Simulation summary

Compound & Symmetry & Case & Theory & Volume [Å³ per atom] \\
\hline
Cs2NiF5 & P4/mmm & - & HSE06 & 21 \\
Ca6HfS8 & Fm-3m & -1.5% uniaxial strain along [111] & PBEsol & 23 \\